Simulation summary

compound, symmetry, case, method, remark, "distance from the Al atom to its nearest neighbour, Si (charge +3) [Å]", "distance from the Al atom to its nearest neighbour, Si (charge +2) [Å]", "distance from the Al atom to its nearest neighbour, Si (charge +1) [Å]"
beta-molybdenum disilicide, P6222, Al in an interstitial position (Al(i)), DFT-HSE06, the guest may have taken a host atom's site, 2.44, 2.44, 2.43